First-principles data

Mo1 Nb1 S4 (No. 8)
functional: r²SCAN
density of states within about 0.2 eV of the Fermi level: 0.461 states/eV per atom

(11-20) In1 N2 Sc1 surface (No. 156), 5.3 Å film
functional: r²SCAN
ionization energy: 4.53 eV

Co3 Ge2 Si1 Ti3 (No. 143), neutral Co on the Ti site (Co_Ti), 27-atom cell, from the pure elements
functional: PBEsol
defect formation energy: 1.71 eV

AuSbO4 (C2/c)
functional: MACE-MPA-0+D3(BJ) (machine-learned potential)
energy of formation: -0.86 eV/atom

Ag1 Mg1 Y1 (No. 157), Zr dopant on an Y site (Zr_Y), 1 in 9
functional: r2SCAN+D3(BJ)-ATM
remark: doubtful: it includes the strain energy of another functional's geometry
substitution energy: 1.01 eV

Al2 La1 O6 Y1 (No. 155), neutral Al on the La site (Al_La), 40-atom cell, from the pure elements
functional: TPSS
remark: doubtful: it includes the strain energy of another functional's geometry
defect formation energy: 4.79 eV

S8 Sn3 Zr1 (No. 12), neutral S vacancy (V_S) (site 1 of 4), 24-atom cell, from the pure elements
functional: LDA
defect formation energy: 1.95 eV

Al2 Ga1 N6 Sc2 Y1 (No. 5)
functional: PBE
mean distance from Y to its 6 nearest neighbours: 2.332 Å
mean distance from Ga to its 6 nearest neighbours: 2.240 Å

C5 Ge3 Pb2 Si4 Sn2 (No. 6)
functional: MACE-MPA-0 (machine-learned potential)
volume: 17.7 Å³/atom

(100) Co1 Cu1 Ni1 surface (No. 107), 4.9 Å film
functional: r²SCAN
remark: doubtful: it includes the strain energy of another functional's geometry
surface energy: 2.30 J/m2

(110) Al2 Ni1 Ru1 surface (No. 123), 10.5 Å film
functional: PBE
remark: doubtful: it includes the strain energy of another functional's geometry
surface energy: 1.92 J/m2

(001) Al2 Cu1 Ti3 surface (No. 10), 13.6 Å film
functional: PBEsol
density of states within about 0.2 eV of the Fermi level: 0.999 states/eV per atom
spin polarisation near the Fermi level: 1.73 %
largest spin moment on one atom: 0.801 μB

(11-20) As1 In5 P4 surface (No. 160), 4.2 Å film
functional: LDA
ionization energy: 5.50 eV

epsilon-AuSn2, Ga dopant on a Sn site (Ga_Sn) (site 1 of 2), 1 in 16
functional: PBE
remark: doubtful: the average over energy may be far from the value at the Fermi level itself, and can even change the other way
density of states within about 0.4 eV of the Fermi level: 0.346 states/eV per atom

(111) cubic Ca2Si surface, 12.4 Å film
functional: r²SCAN
surface energy: 0.55 J/m2

fluorite CdF2 (Fm-3m), (110) surface, 15.2 Å film
functional: r2SCAN+D3(BJ)
electron affinity: 4.04 eV
measured: CdF2 (fluorite, Fm-3m): electron affinity 4 eV (single crystal, photoemission yield)

(010) Al1 As2 Ga4 In1 P4 surface (No. 8), 17.8 Å film
functional: PBE+D3(BJ)
remark: doubtful: it includes the strain energy of another functional's geometry
surface energy: 0.97 J/m2

4H-ZnS (P63mc)
functional: WC
calculated widest gap near the Fermi level: 1.883 eV
calculated gap between filled and empty levels: 1.883 eV
measured: band gap 3.85 eV (4H)

Ga3 In1 S4 (No. 156), P dopant on a S site (P_S) (site 2 of 4), 1 in 16
functional: r2SCAN+D3(BJ)
net spin moment of the cell: 1.001 μB
largest spin moment on one atom: 0.187 μB

Hg2Mg4Se3Te3 (P3m1), neutral Te-on-Se antisite (site 1 of 3), 48-atom cell, from the pure elements
functional: r²SCAN
defect formation energy: 0.31 eV

F2 Hf1 Te1 (No. 123)
functional: PBEsol
lattice constant a: 4.103 Å
lattice constant c: 5.473 Å
density: 6.203 g/cm³
mean distance to the nearest neighbour: 2.223 Å

S4 Sn1 Zr1 (No. 156), Sb dopant on a S site (Sb_S) (site 4 of 4), 1 in 16
functional: AM05
remark: doubtful: the moment doesn't fit the electron count, so bands are partly filled on this k-mesh
net spin moment of the cell: 0.592 μB
largest spin moment on one atom: 0.138 μB

Ba1 Sn3 (No. 194), neutral Sn vacancy (V_Sn), 24-atom cell, Sn-rich
functional: LAK
remark: doubtful: it includes the strain energy of another functional's geometry
defect formation energy: -0.27 eV

SnSi4Ge5 (Cm), P substituting for Ge (next to 4 Si), 1 in 15
functional: PBEsol
remark: doubtful
lattice constant a: 6.869 Å
lattice constant b: 20.00 Å